{"compound": "host O atom near the interface of a-SiO2 on a-InGaZnO4 (model 2)", "system": "4.2 Å into the amorphous InGaZnO4 from interface 1, total charge +1, reaction: O-H → H on another O, sought towards the channel's middle", "method": "HISS + transition-state theory with a kT/h prefactor", "remark": "one path at one site in one model; an end point may not be fully relaxed; more than one step, with one saddle converged; not checked against measurements", "log₁₀ of the forward reaction rate (s⁻¹) including zero-point energy at 125 °C": 9.6, "log₁₀ of the forward reaction rate (s⁻¹) including zero-point energy at 400 °C": 11.2, "log10 of the ZPE-corrected reverse rate constant in s⁻¹ at 125 °C": -0.1, "log10 of the ZPE-corrected reverse rate constant in s⁻¹ at 400 °C": 5.5}